Calculated properties

compound; case; method; remark; result
the gas-phase insertion Ti(N(CH3)2)2Cl2 + SiF2 → Ti(N(CH3)2)2(SiClF2)Cl; -; PW6B95-D3(BJ)//ωB97X-D3(BJ); "the same calculation in ωB97M-V missed its lab check on activation energies; a lower saddle may exist"; enthalpy barrier at 298 K with respect to the free reactants on the singlet potential energy surface -30.0 kJ/mol
Hf(CH3O)2(NH2)2 + NH3 → Hf(CH3O)(NH2)3 + CH3OH (gas-phase protonolysis); -; ωB97M-V//ωB97X-D3(BJ); "this method missed its lab check on activation energies; the saddle lies below the separated products"; enthalpy barrier at 298 K with respect to the free reactants on the singlet potential energy surface 18.9 kJ/mol
gas-phase protolysis Ru(MeCp)2 + CH3OH → Ru(CH3O)(MeCp) + MeCpH; MeCpH: 1-methylcyclopentadiene; PW6B95-D3(BJ)//ωB97X-D3(BJ); "the same calculation in ωB97M-V missed its lab check on activation energies; the saddle lies below the separated products"; enthalpy barrier at 298 K with respect to the free reactants on the singlet potential energy surface 200.9 kJ/mol
SiH3CH3 + H2 → SiH4 + CH4 (gas-phase protonolysis); -; ωB97M-V//ωB97X-D3(BJ); this method missed its lab check on activation energies; enthalpy barrier at 298 K with respect to the free reactants on the singlet potential energy surface 305.1 kJ/mol
the gas-phase reaction Hf(CH3O)(MeCp)2(CH3) + B(OH)(OSiH3)2 → Hf(OB(OSiH3)2)(CH3O)(MeCp)2 + CH4; "second reactant: a molecular model of boron's hydroxyl; surface modeled: silica"; ωB97M-V//ωB97X-D3(BJ); "not checked against measurements; another of the model's groups binds in the highest saddle, which may lie too low"; enthalpy barrier at 298 K with respect to the free reactants on the singlet potential energy surface 10.8 kJ/mol
GeH(OCH3)3 + CH3OH → Ge(OCH3)4 + H2 (gas-phase protonolysis); -; ωB97M-V//ωB97X-D3(BJ); this method missed its lab check on activation energies; enthalpy barrier at 298 K with respect to the free reactants on the singlet potential energy surface 131.5 kJ/mol
gas-phase ligand exchange between SiF4 and BBr3 to form SiBrF3 and BBr2F; -; r2SCAN-D4//ωB97X-D3(BJ); not checked against measurements; enthalpy barrier at 298 K with respect to the free reactants on the singlet potential energy surface 110.1 kJ/mol
the gas-phase protolysis SnCl4 + CH3CH2OH → Sn(CH3CH2O)Cl3 + HCl; -; CCSD(T)//ωB97X-D3(BJ); "the same calculation in ωB97M-V missed its lab check on activation energies; the saddle lies below the separated products; its basis overbinds saddles with such heavy atoms, so the barrier is probably too low"; enthalpy barrier at 298 K with respect to the free reactants on the singlet potential energy surface 39.0 kJ/mol
gas-phase ligand exchange between MoO2F2 and SiH2I2 to form MoO2FI and SiH2FI; -; ωB97M-V//ωB97X-D3(BJ); not checked against measurements; enthalpy barrier at 298 K with respect to the free reactants on the singlet potential energy surface 40.1 kJ/mol
the gas-phase abstraction Ta(CH3O)5 + CH3 → Ta(CH3O)4(HCHO) + CH4; -; r2SCAN-D4//ωB97X-D3(BJ); the same calculation in ωB97M-V missed its lab check on activation energies; activation enthalpy at 298 K relative to the separated reactants on the doublet surface 22.6 kJ/mol
gas-phase ligand exchange between ScBr3 and SiCl4 to form ScBr2Cl and SiBrCl3; -; CCSD(T)//ωB97X-D3(BJ); "not checked against measurements; its basis overbinds saddles with such heavy atoms, so the barrier is probably too low"; enthalpy barrier at 298 K with respect to the free reactants on the singlet potential energy surface 42.1 kJ/mol
the gas-phase protolysis Ni(Me-amd)2 + N2H4 → Ni(Me-amd)(NH2NH) + HMe-amd; HMe-amd: N,N'-dimethylacetamidine, Me-amd: N,N'-dimethylacetamidinate; ωB97M-V//ωB97X-D3(BJ); "this method missed its lab check on activation energies; the saddle lies below the separated products"; enthalpy barrier at 298 K with respect to the free reactants on the singlet potential energy surface -31.0 kJ/mol
addition OsO4(g) + GeH4(g) → OsO2(GeH3O)(OH)(g); -; PBE0-D3(BJ)//ωB97X-D3(BJ); not checked against measurements; enthalpy barrier at 298 K with respect to the free reactants on the singlet potential energy surface 50.4 kJ/mol
gas-phase ligand exchange MoO2(acac)2 + Al(CH3)2Cl → MoO2(acac)Cl + Al(acac)(CH3)2; acac: acetylacetonate; r2SCAN-D4//ωB97X-D3(BJ); not checked against measurements; enthalpy barrier at 298 K with respect to the free reactants on the singlet potential energy surface -68.5 kJ/mol
W(CH3)6 + HCOOH → W(HCOO)(CH3)5 + CH4 (gas-phase protonolysis); -; ωB97M-V//ωB97X-D3(BJ); this method missed its lab check on activation energies; enthalpy barrier at 298 K with respect to the free reactants on the singlet potential energy surface 9.7 kJ/mol
gas-phase ligand exchange between SiH3N(CH3)2 and SnCl4 to form SiH2ClN(CH3)2 and SnHCl3; -; r2SCAN-D4//ωB97X-D3(BJ); not checked against measurements; enthalpy barrier at 298 K with respect to the free reactants on the singlet potential energy surface 69.4 kJ/mol
gas-phase protolysis WH2Cp2 + (CH3)2NNH2 → WH(CH3N(CH3)NH)Cp2 + H2; -; ωB97M-V//ωB97X-D3(BJ); this method missed its lab check on activation energies; enthalpy barrier at 298 K with respect to the free reactants on the singlet potential energy surface 265.5 kJ/mol
gas-phase ligand exchange between WH(CH3)5 and AlH3 to form WH2(CH3)4 and AlH2(CH3); -; PBE0-D3(BJ)//ωB97X-D3(BJ); "not checked against measurements; the saddle lies below the separated products"; enthalpy barrier at 298 K with respect to the free reactants on the singlet potential energy surface -125.9 kJ/mol
Ta(CH3)3Cl2 + CH3SH → Ta(CH3S)(CH3)3Cl + HCl (gas-phase protonolysis); -; r2SCAN-D4//ωB97X-D3(BJ); the same calculation in ωB97M-V missed its lab check on activation energies; enthalpy barrier at 298 K with respect to the free reactants on the singlet potential energy surface 65.4 kJ/mol
gas-phase ligand exchange Mo(CH2CHCH2)Cp(CO)2 + Al(C2H5)3 → Mo(C2H5)Cp(CO)2 + Al(CH2CHCH2)(C2H5)2; -; PBE0-D3(BJ)//ωB97X-D3(BJ); not checked against measurements; enthalpy barrier at 298 K with respect to the free reactants on the singlet potential energy surface 104.7 kJ/mol
Ta(CH3)3Cl2 + HBr → Ta(CH3)2BrCl2 + CH4 (gas-phase protonolysis); -; PW6B95-D3(BJ)//ωB97X-D3(BJ); the same calculation in ωB97M-V missed its lab check on activation energies; enthalpy barrier at 298 K with respect to the free reactants on the singlet potential energy surface 23.4 kJ/mol
gas-phase ligand exchange between Ta(CH3)3Cl2 and GeH4 to form TaH(CH3)3Cl and GeH3Cl; -; PW6B95-D3(BJ)//ωB97X-D3(BJ); not checked against measurements; enthalpy barrier at 298 K with respect to the free reactants on the singlet potential energy surface 124.1 kJ/mol
homogeneous gas reaction in which RhCl3 oxidatively adds CH4 to afford RhH(CH3)Cl3; -; ωB97M-V//ωB97X-D3(BJ); "this method missed its lab check on activation energies; a ground state's spin is unsure; a lower saddle may exist"; TS enthalpy relative to isolated reactants (triplet surface, T = 298 K) 125.7 kJ/mol
the gas-phase protolysis Ga(C2H5)2F + HF → Ga(C2H5)F2 + C2H6; -; PBE0-D3(BJ)//ωB97X-D3(BJ); the same calculation in ωB97M-V missed its lab check on activation energies; enthalpy barrier at 298 K with respect to the free reactants on the singlet potential energy surface 17.3 kJ/mol